{"formula": "Bi4SSeTe4", "sg": "C2/m", "xc": "PET-MAD-S 1.6+D3(BJ) (machine-learned potential)", "volume [Å³ per atom]": 32.0}